Calculated properties

Q: What does transition-state theory on HSE06-D3(BJ)//r²SCAN+rVV10 give for the reaction O-H* + MoO2Cl2 → O-MoO2Cl* + HCl at a full inhibitor layer of pinacolborane (bound by HBpin + H* → BC6H12O2* + H2; 2.8 per nm²) on amorphous SiO2 with 4.1×10¹⁴ OH/cm² (cell footprint 1.45 nm², gas pressure set to 10 Pa) (remark: not checked against measurements; one patch of a glass that a learned potential made; the reference layer relaxed to a lower form; the slab has a lower form; with estimated vibrations)?
A: The kB T² d ln k/dT for the reaction from the adsorbed state at 400 °C is 1.76 eV, the log10 of the forward rate constant from the adsorbed state (s⁻¹) at 400 °C is -0.9, the log10 of the reverse rate constant in s⁻¹ at 400 °C is 11.7 and the log10 of the reactive sticking probability at 400 °C is -14.3.